DFT results

Li2GeSe3 in P2_1/c by r2SCAN+rVV10 -> crystal density 3.74 g/cm³, energy above the convex hull of competing phases 29 meV/atom, energy of cohesion 3.43 eV per atom
AlGeP in P3m1 by DFT (r2SCAN) -> crystal density 3.38 g/cm³, energy above the convex hull of competing phases 63 meV/atom, energy of cohesion 4.06 eV per atom
Ni9O10 in C2/m by r2SCAN+U -> crystal density 6.40 g/cm³, energy above the convex hull of competing phases 45 meV/atom, total density of states (TDOS) at E_F 0.14 per eV per atom
Ca5V3O13 in P-1 by r2SCAN+U -> crystal density 3.26 g/cm³
NiHg2O in R3m by DFT (r2SCAN) -> crystal density 11.59 g/cm³, energy of cohesion 2.46 eV per atom, total density of states (TDOS) at E_F 0.14 per eV per atom
Cs8(NO2)(N3)7 in Pc by DFT (r2SCAN) -> crystal density 3.37 g/cm³, energy above the convex hull of competing phases 20 meV/atom, energy of cohesion 3.93 eV per atom
GdPaO4 (gadolinium protactinium oxide) in P4/mmm by DFT (r2SCAN) -> crystal density 9.53 g/cm³, energy above the convex hull of competing phases -168 meV/atom, energy of cohesion 7.59 eV per atom
Cu2B3N3I2 in P321 by DFT (r2SCAN) -> crystal density 4.21 g/cm³, energy above the convex hull of competing phases 19 meV/atom, energy of cohesion 5.22 eV per atom
NaSrCu2ScTiS6 in P2_1 by DFT (r2SCAN) -> crystal density 3.79 g/cm³, energy above the convex hull of competing phases 19 meV/atom, energy of cohesion 4.62 eV per atom
Nd3YAl4O12 in R-3c by hybrid DFT (HSE06) -> crystal density 6.54 g/cm³, energy above the convex hull of competing phases 16 meV/atom
Na2Sc3Mg3B10 in P3m1 by r2SCAN+rVV10 -> crystal density 2.67 g/cm³, energy above the convex hull of competing phases 35 meV/atom, energy of cohesion 5.12 eV per atom, total density of states (TDOS) at E_F 0.19 per eV per atom
Ag2CdSnSe3S in Cm by r2SCAN+rVV10 -> crystal density 5.58 g/cm³, energy above the convex hull of competing phases 18 meV/atom, energy of cohesion 3.18 eV per atom
NaNi7Mo8O32 in P1 by DFT (r2SCAN) -> crystal density 5.56 g/cm³, energy above the convex hull of competing phases 21 meV/atom, energy of cohesion 5.37 eV per atom
C15 ScAl2 by DFT (r2SCAN) -> crystal density 3.05 g/cm³, energy above the convex hull of competing phases -51 meV/atom, energy of cohesion 4.27 eV per atom, total density of states (TDOS) at E_F 0.57 per eV per atom; vs measured: density 3.017 g/cm³ (X-ray density)
Ta2Si (tantalum silicide) in I4/mcm by DFT (r2SCAN) -> crystal density 13.48 g/cm³, energy of cohesion 7.47 eV per atom, total density of states (TDOS) at E_F 0.475 per eV per atom; vs measured: density 13.5 g/cm³ (C16, calculated from lattice constants)
Cu6Cd5PdAl6S18 in Cm by r2SCANh -> crystal density 4.07 g/cm³